compound, symmetry, case, theory, density of states within about 0.4 eV of the Fermi level [states/eV per atom]
orthorhombic VPd2, "Immm, no. 71", -, rMS-RPBEl, 0.788
orthorhombic Mg2Pd3Au3, "Pmm2, no. 25", "(1,1) superlattice", DFT-LDA, 0.353